{"formula": "4H-SiC", "case": "Mg in an interstitial position (Mg_{i}), 4H host, defect charge +2", "xc": "HSE06 hybrid DFT", "remark": "from a small supercell, whose images affect the defect strongly", "on-site force constant of Mg (softest direction) [eV/Å²]": 17.8, "on-site force constant of Mg (intermediate direction) [eV/Å²]": 26.1, "on-site force constant of Mg (stiffest direction) [eV/Å²]": 26.1}
{"formula": "clean (100) surface of silicon with p(2×2) ordering of buckled dimers", "case": "C atom (in C2H6ClSi; bonded to 3 H and Si; one of 2 alike) of reacted SiMe2Cl2 (split into C2H6ClSi (on Si) and Cl (on Si)), adsorption density 0.85 nm⁻²", "xc": "PBEsol ΔSCF on r2SCAN+rVV10 geometries", "remark": "not checked against measurements; other products may be lower", "core-level C 1s binding-energy shift (relative to C bonded to 3 H and Si in gaseous SiMe2Cl2) [eV]": -1.33}